Calculated properties

MgZr$_{4}$Zn in P4/mmm, No. 123, (110) facet, 4.4 Å thick film / HSE (remark: doubtful: it includes the strain energy of another functional's geometry) / surface energy: 1.51 J/m2
HfTe$_{2}$Cl$_{2}$ in C2/m, No. 12, (001) facet, 12.9 Å thick film / MS-PBEl (remark: doubtful: it includes the strain energy of another functional's geometry) / surface energy: -0.09 J/m2
Sr5Se4Te in I4/m, (100) surface, 19.9 Å film / HSE / surface energy: 0.50 J/m2
LaIn3Bi2 in C2/c, (001) surface, 13.8 Å film / r²SCAN / surface energy: 0.30 J/m2
Pt3PdNi4 in P4mm, (110) surface, 3.8 Å film / r²SCAN (remark: doubtful) / surface energy: 2.17 J/m2
Sc$_{6}$AsS$_{5}$ in C2/m, No. 12, (010) facet, 11.0 Å thick film / r²SCAN / surface energy: 1.10 J/m2
AgMnSe$_{2}$ in P$\bar{3}$m1, No. 164, (11$\bar{2}$0) facet, 7.5 Å thick film / r2SCAN+rVV10 / surface energy: 0.65 J/m2
AgPS in Pnma, No. 62, (100) facet, 11.8 Å thick film / r²SCAN / surface energy: 0.27 J/m2
SrVZnF$_{6}$ in P312, No. 149, (11$\bar{2}$0) facet, 8.1 Å thick film / GGA-PBEsol / surface energy: 0.60 J/m2
Sr$_{2}$Ag$_{2}$ZrS$_{5}$ in C2/m, No. 12, (010) facet, 5.8 Å thick film / HISS (remark: doubtful: it includes the strain energy of another functional's geometry) / surface energy: 0.84 J/m2
VPd$_{2}$Au in R3m, No. 160, (11$\bar{2}$0) facet, 8.3 Å thick film / GGA-PBEsol / surface energy: 1.83 J/m2
BaZn$_{2}$AlGe in I4mm, No. 107, (100) facet, 11.1 Å thick film / GGA-PBEsol / surface energy: 0.87 J/m2
MgRh$_{4}$Zn$_{3}$ in R$\bar{3}$m, No. 166, (11$\bar{2}$0) facet, 10.6 Å thick film / HSE (remark: doubtful: it includes the strain energy of another functional's geometry) / surface energy: 1.78 J/m2
hexagonal zirconium monoxide, (10$\bar{1}$1) facet, 7.8 Å thick film / HSE (remark: doubtful: it includes the strain energy of another functional's geometry) / surface energy: 1.65 J/m2
NiAlGe in F$\bar{4}$3m, No. 216, (110) facet, 7.9 Å thick film / SG4 (remark: doubtful: it includes the strain energy of another functional's geometry) / surface energy: 1.65 J/m2
Ti2GaC MAX phase in P63/mmc, (10-10) surface, 7.9 Å film / SevenNet-l3i5 (machine-learned potential) / surface energy: 2.09 J/m2